[DD-r2SCAN] HfZrO4 in Pc, V(O)-Si(Hf) complex, O site, CN = 2 Hf + 2 Zr, ⟨d⟩ = 2.19 Å, M = 1 μB (q = +1) and 0 μB (q = 0), metastable geometry for q = 0 (remark: one charge is never the lowest (negative U); such barriers missed their lab check, and real ones can be far lower): E_b,n (classical, CC diagram, q = +1 before capture) = 0.25 eV, Marcus activation energy for electron capture by the defect in charge state +1 = 0.18 eV
[HSE06 on r2SCAN geometries] amorphous In2O3, In atom (bonded to 5 O; to 6 O without the defect; 2.64 Å from the defect) at an O vacancy (charge 0; the missing O was bonded to 4 In; nearest metals In at 1.7 Å, In at 2.2 Å, In at 2.3 Å, In at 2.6 Å and In at 3.8 Å) (remark: such values missed their lab check, which had only other elements; a learned potential made the glass; it may ionize in a larger cell; includes a lasting rearrangement of the glass): ¹¹⁵In quadrupolar coupling constant C_Q = -345 MHz
[HSE06 hybrid DFT] Al0.25Ga0.75N(0001)–Al2O3 interface structure, Ga atom (bonded to 1 O at 1.85 Å and 2 N at 1.89 Å; 2.3 Å from the defect's centre; 0.8 Å into the Al0.25Ga0.75N from the interface at the Ga face (0001) of Al0.25Ga0.75N) at an N vacancy with added F (charge +2; 1.4 Å into the Al0.25Ga0.75N from the interface at the Ga face (0001) of Al0.25Ga0.75N) in a stack (remark: one small model of the interface; the glass has partly ordered): IAO-derived net atomic charge q(Ga) in the ground state = 1.01 e
[PBEsol on r2SCAN+rVV10 geometries] polar Pca2_1 ZrO2(001) slab between the Ti faces of two TiN(111) electrodes shorted together, 8 cation planes thick, rock-salt TiN strained to fit the film, abrupt single-domain model, polarization counted from cubic fluorite, with 1/2 F added for each outermost cation at its top interface, polarized toward the top interface (remark: the same calculation in HSE06 missed its lab check): electron injection barrier at the electrode from which the polarization points away = 0.72 eV, electron barrier height for polarization directed toward the interface = 0.71 eV, E_F − E_V at the interface that the polarisation points away from = 3.15 eV, hole Schottky barrier height with polarization pointing toward the interface = 3.16 eV
[r2SCAN on HSE06 geometries] cubic C in Fd-3m, Au(C), charge -1, spin 1, about C3v symmetry, nucleus: C with 3 C at 1.48 to 1.49 Å and 1 Au at 1.89 Å, 1.89 Å from the atom with the most spin: net unpaired spin inside the atomic Voronoi polyhedron = 0.006 electrons
[LAK with a full core hole on r2SCAN geometries] a-InGaZnO4 (cooling rate 3 K/ps), O atom (neighbours Ga at 1.95 Å (which has 4 O), Ga at 2.00 Å (4 O), In at 2.07 Å (4 O), Zn at 2.11 Å (5 O); 2.44 Å from the defect) at an O vacancy (charge +2; the missing O was bonded to 2 In, 1 Ga and 1 Zn; nearest metals Zn at 2.0 Å, In at 2.4 Å, Ga at 2.6 Å, In at 2.8 Å and Zn at 3.2 Å), spectrum broadened by 1 eV, photon energies calibrated using the experimental ZnO peak (remark: such values missed their lab check; a learned potential made the glass): O K-edge absorption threshold (taken at a cross-section of 0.25 Mb) = 531.84 eV, normalized first moment of the O K-edge XAS spectrum over 528–548 eV = 538.62 eV, energy position of peak 1 of 2 in the O K-edge X-ray absorption near-edge structure = 535.2 eV, O K-edge photoabsorption peak location (no. 2 of 2) = 543.7 eV
[r2SCAN meta-GGA] cubic Ga7AlAs8 in F-43m, Re(Al), alloy with an ordered atomic arrangement (remark: the spin is unsure): no. of unpaired e⁻ (charge +1) = 1, no. of unpaired e⁻ (charge 0) = 0.0, local magnetic moment on the Re atom in charge state +1, within its PAW sphere = 0.72 μ_B
[B2GP-PLYP-D3(BJ)//ωB97X-D3(BJ)] gaseous Ni(CO)2(NCMe), name: (acetonitrile)dicarbonylnickel (remark: not checked against measurements): VDE of the anion = 0.43 eV
[ωB97M-V//ωB97X-D3(BJ)] gas-phase dissociation Sb(NMe2)⁺ → Sb + NMe2⁺ (rearranged) (remark: not checked against measurements): E_diss at 0 K = 0.79 eV
[r2SCAN+rVV10 on rev-vdW-DF2 geometries] bare TiN(100), ordered monolayer of the carboxylic acid C7HF5O2 (R-COOH → RCOO* + ½ H2, R = pentafluorophenyl), 3.74 molecules per nm², 2 per cell (remark: not checked against measurements): monolayer formation energy per molecule from the uncoated substrate and the vapor (negative values favorable) = -3.08 eV, substrate work function before coating = 2.80 eV
[rev-vdW-DF2//r2SCAN+rVV10] GaMe3 adsorbed on hydroxylated monoclinic ZrO2(-111), with 2.3 terminal OH, 2.3 bridging OH and 2.3 H2O per nm², coverage 0.75 per nm², intact (remark: not checked against measurements; a bond of the surface opens): E_slab+ads − E_slab − E_ads,free = -0.82 eV
[r2SCAN meta-GGA] orthorhombic MoN in Pnma, interstitial gold (Au(i)) diffusion, setting with b shortest and a longest: Q_B(Au, TS) from Bader charge analysis = -0.27 e, magnetic moment of Au at the transition state = 0 μ_B, relaxation volume ΔV_rel at the transition state = 29.2 Å³, minimum Au-N distance at the transition state = 1.95 angstrom, minimum Au-Mo distance at the transition state = 2.35 angstrom
[HISS] an As dangling bond (backed by two Ga) with added OH near the interface of Al2O3 on As-terminated GaAs(001), 0.7 Å into the GaAs from interface 1, the upper As-terminated (001) face of GaAs against Al2O3 (remark: one site in one model; the site was built around H, so may be tight; a lower structure may be missing; the passivant doesn't stay bonded at the defect; the defect moves or rebonds away from this site; not checked against measurements): binding energy (positive if bound) relative to a free OH radical, charge 0 before and after = 4.42 eV, OH binding energy (positive = bound), free-radical reference, Fermi level at the top of the GaAs valence band = 3.22 eV, passivation energy relative to a free OH radical (positive for binding), mid-gap Fermi level in GaAs = 4.02 eV, E_b (positive = bound) vs. free OH radical, E_F = E_CBM of GaAs = 3.65 eV
[HSE06 hybrid DFT] monoclinic HfO2 in P2_1/c, W(Hf)-Lu(Hf) complex, ground-state structure at each charge state q (remark: the supercell may bias an open shell's anisotropy; not checked against measurements): formation energy relative to the unstrained crystal at -1.5% hydrostatic volume strain, defect charge 0 = 6 meV, formation energy relative to the unstrained crystal at +1.5% hydrostatic volume strain, defect charge 0 = -5 meV, strain-induced shift in formation energy under -2% in-plane biaxial strain on (001), charge state q = 0 = -24 meV, strain-induced shift in formation energy under +2% in-plane biaxial strain on (001), charge state q = 0 = -12 meV, change in defect formation energy at -1% strain under uniaxial stress along [100], charge state 0 = 2 meV, change in defect formation energy at +1% strain under uniaxial stress along [100], charge state 0 = -3 meV
[optB88-vdW//rev-vdW-DF2] the reaction SiH3CH3* → CH3* + SiH3* on Ni/Si-terminated NiSi(111) precovered with 0.6 iPr-dad per nm², 1.54 nm² cell, iPr-dad: 1,4-diisopropyl-1,4-diazabutadiene (remark: not checked against measurements; an adsorbed state may be short-lived): reaction energy with each species adsorbed separately = -1.19 eV
[B3LYP-D4/C-PCM] the fourth transition state in the aqueous cleavage of the Ge-O bond of GeF3-OSi(OH)3 (a cluster model of a silicate of Ge) by HF with H3O⁺, 3 further explicit waters, etchant at 1 mol/L, its parts already together, associative path; at this point: H transfer: Ge(central)–O(leaving) bond length = 2.014 angstrom, magnitude of the imaginary wavenumber = 348 cm-1